An O atom (neighbours Ga at 1.84 Å (which has 4 O), Zn at 1.96 Å (4 O), In at 2.16 Å (5 O), Zn at 2.18 Å (5 O)) in low-density non-crystalline InGaZnO$_4$ (mass density 5.53 g/cm³) (defect-free, quenched sample 6) was studied in HSE06 ΔSCF on r2SCAN geometries (remark: not checked against measurements; a learned potential made the glass), where its XPS chemical shift ΔE$_b$ of the O 1s level relative to its mean in the defect-free film equals 0.24 eV. An O atom (neighbours Ga at 1.82 Å (which has 4 O), Zn at 1.99 Å (4 O), In at 2.06 Å (5 O)) in amorphous In-Ga-Zn oxide (In:Ga:Zn = 2:1:2) (defect-free, quenched sample 1) was studied in r2SCAN ΔSCF (remark: not checked against measurements; a learned potential made the glass), where its XPS chemical shift ΔE$_b$ of the O 1s level relative to its mean in the defect-free film equals -0.11 eV. An O atom (bonded to 1 H at 0.98 Å and 2 In at 2.05 to 2.15 Å; bonded to the added H; 2.9 Å into the amorphous In2O3 from the interface) at an O vacancy with added 2 H (charge +4; 0.3 Å into the amorphous In2O3 from the interface) in a stack of amorphous In$_2$O$_3$ capped with amorphous HfO$_2$ was studied in HSE06 ΔSCF (remark: atoms' shifts narrowly missed their lab check; one small model of the interface; includes a wider rearrangement of the stack; atoms move off their sites; the passivant doesn't stay bonded at the defect), where its O 1s BE shift vs. the same atom without the defect equals 2.76 eV. Within PBEsol ΔSCF on HSE06 geometries, an O atom (bonded to 3 Zn at 1.90 to 2.03 Å and 1 Hf at 2.42 Å; 2.6 Å from the defect's centre; 1.2 Å into the amorphous InGaZn4O7 from the interface) at an O vacancy with added NH (charge 0; 1.2 Å into the amorphous InGaZn4O7 from the interface) in a stack of amorphous HfO2 on amorphous InGaZn4O7 (remark: atoms' shifts narrowly missed their lab check; one small model of the interface) is found to have an O 1s CLS vs. mean BE inside defect-free a-InGaZn$_4$O$_7$ of -0.04 eV, an oxygen 1s chemical shift excluding final-state screening, referred to the average photoemission line inside the amorphous InGaZn$_4$O$_7$ film without the defect of -0.07 eV and a screening contribution to the O 1s binding-energy shift with respect to the average inside the a-InGaZn$_4$O$_7$ without the defect of 0.03 eV.